Calculated properties

compound & case & theory & remark & result \\
\hline
non-crystalline HfO2 with 6.7 surface OH groups per square nanometer & tetraisopropoxohafnium adsorbed on a full inhibitor layer of (dimethylamino)trimethylsilane (bound by SiMe3(NMe2) + H* → SiC3H9* + C2H7N; 2.5 per nm²), less one molecule per cell,, 1.19 nm² cell, gas at 10 Pa & transition-state theory on HSE06-D3(BJ)//r2SCAN+rVV10 & not checked against measurements; one patch of a glass that a learned potential made; with estimated vibrations & log10 of the equilibrium fractional coverage by the intact molecule, ignoring reactions (250 °C) -3.3 \\
W(110) with a (2×1) overlayer of 0.5 ML O in threefold hollow sites & HfCl4 adsorbed on a full inhibitor layer of butanethiol (bound by BuSH → C4H9S* + ½ H2; 5.3 per nm²), 1.70 nm² cell, gas at 10 Pa & transition-state theory on rev-vdW-DF2//r2SCAN+rVV10 & not checked against measurements; with estimated vibrations & log10 of the equilibrium fractional coverage by the intact molecule, ignoring reactions (250 °C) -10.3 \\
bare Ru(10-10) slab & MoO2Cl2 adsorbed on a full inhibitor layer of aniline (bound by aniline → C6H6N* + ½ H2; 3.3 per nm²), 0.92 nm² cell, gas at 10 Pa & transition-state theory on rev-vdW-DF2//r2SCAN+rVV10 & not checked against measurements; its electronic state is in doubt; r2SCAN+rVV10's magnetism here may be an artefact; the inhibitors move aside, over an unknown barrier; with estimated vibrations & log10 of the equilibrium fractional coverage by the intact molecule, ignoring reactions (400 °C) -6.7 \\
bare Cu(111) slab & bis(ethylcyclopentadienyl)ruthenium adsorbed on a full inhibitor layer of octylphosphonic acid (bound by OctPO3H2 → PC8H18O3* + ½ H2; 5.4 per nm²), 1.48 nm² cell, gas at 10 Pa & transition-state theory on r2SCAN+rVV10 & not checked against measurements; with estimated vibrations & log10 of the equilibrium fractional coverage by the intact molecule, ignoring reactions (250 °C) -10.4 \\
bare TiN(100) & dicarbonyl(cyclopentadienyl)(ethyl)ruthenium adsorbed on a full inhibitor layer of acetic acid (bound by AcOH → C2H3O2* + ½ H2; 5.6 per nm²), 1.78 nm² cell, gas at 10 Pa & transition-state theory on rev-vdW-DF2//r2SCAN+rVV10 & not checked against measurements; with estimated vibrations & log10 of the equilibrium fractional coverage by the intact molecule, ignoring reactions (250 °C) -11.4 \\
Si(100)-(2×1), with one H on each dimer atom, carrying the product of Mo(C6H6)2 → Mo(C6H6)* + C6H6 & H2 adsorbed, 1.18 nm² cell, gas at 10 Pa & transition-state theory on rev-vdW-DF2//r2SCAN+rVV10 & not checked against measurements; a bond of the adsorbed molecule is much longer than in the gas; the precursor's own reaction is doubtful & log10 of the equilibrium fractional coverage by the intact molecule, ignoring reactions (250 °C) -4.5 \\
non-crystalline SiO2 with 4.1 surface OH groups per square nanometer & tris(methylcyclopentadienyl)yttrium adsorbed, 1.45 nm² cell, gas at 10 Pa & transition-state theory on optB88-vdW//r2SCAN+rVV10 & not checked against measurements; one patch of a glass that a learned potential made; the slab has a lower form & log10 of the equilibrium fractional coverage by the intact molecule, ignoring reactions (250 °C) -0.2 \\
bare a-Al2O3 & tricarbonyl(trimethylenemethane)ruthenium adsorbed on a full inhibitor layer of (dimethylamino)trimethylsilane (bound by SiMe3(NMe2) → SiC4H12N* + CH3*; 0.9 per nm²), 1.11 nm² cell, gas at 10 Pa & transition-state theory on HSE06-D3(BJ)//r2SCAN+rVV10 & not checked against measurements; one patch of a glass that a learned potential made; with estimated vibrations & log10 of the equilibrium fractional coverage by the intact molecule, ignoring reactions (250 °C) -4.7 \\
hydroxylated hexagonal La2O3(0001), with 10.0 OH per nm² & HfCl4 adsorbed on a full inhibitor layer of aniline (bound by aniline + OH* → C6H6N* + H2O; 3.3 per nm²), 1.20 nm² cell, gas at 10 Pa & transition-state theory on HSE06-D3(BJ)//r2SCAN+rVV10 & not checked against measurements; the slab has a lower form; the surface has many forms, and lower ones may exist; with estimated vibrations & log10 of the equilibrium fractional coverage by the intact molecule, ignoring reactions (250 °C) -7.4 \\
model native oxide of Mo: a-MoO3, 4.1 OH nm⁻² & tetrakis(dimethylamido)hafnium adsorbed on a full inhibitor layer of butylphosphonic acid (bound by BuPO3H2 + OH* → PC4H10O3* + H2O; 3.4 per nm²), 1.46 nm² cell, gas at 10 Pa & transition-state theory on optB88-vdW//r2SCAN+rVV10 & not checked against measurements; its electronic state is in doubt; one patch of a glass that a learned potential made; with estimated vibrations & log10 of the equilibrium fractional coverage by the intact molecule, ignoring reactions (250 °C) -3.4 \\
β-Si3N4(0001) with 6.0 OH and 6.0 NH per nm², carrying the product of O-H* + Mo(PhEt)2 → O-Mo(PhEt)(PhEt·H)* & H2 adsorbed, 1.50 nm² cell, gas at 10 Pa & transition-state theory on r2SCAN+rVV10 & not checked against measurements; the reference surface relaxed to a lower form; the slab has a lower form & log10 of the equilibrium fractional coverage by the intact molecule, ignoring reactions (250 °C) -7.8 \\